Si2CN4 [#41], molybdenum substituting for carbon (MoC)
functional: DD-RSH-CAM
nearest-neighbour distance dNN of Mo (neighbour: N), charge +2: 1.68 Å
distance of the Mo atom from the lattice site, charge +2: 1.19 Å
nearest-neighbour distance dNN of Mo (neighbour: N), charge +1: 1.70 Å
distance of the Mo atom from the lattice site, charge +1: 1.03 Å
nearest-neighbour distance dNN of Mo (neighbour: N), charge 0: 1.73 Å
distance of the Mo atom from the lattice site, charge 0: 1.18 Å